crystal & method & remark & solute segregation energy from the preferred site in bulk ruthenium (negative for binding) [eV] \\
\hline
W diffusion along the symmetric tilt grain boundary of hcp Ru with boundary plane (112̄1) and tilt axis [11̄00] & DFT (r2SCAN) & this method missed its lab check & -0.17 \\